Calculations on tetragonal SiS₂ with HSE yield a calculated energy gap of 4.03 eV.
With HSE, we obtain for YBeBO₄ (space group I4̄) a calculated energy gap of 7.57 eV.